* Ni₂Al₃ (space group P3̄m1, No. 164), diffusion of interstitial P, ground state P on an Al site with that Al atom ejected, highest saddle for diffusion in the (001) plane, P coordinated by 3 Ni and 6 Al, host Al relaxed off lattice sites: r2SCAN lower P vibrational frequency ħω normal to the jump path in a rigid host lattice 34 meV, higher P vibrational frequency ħω normal to the jump path in a rigid host lattice 39 meV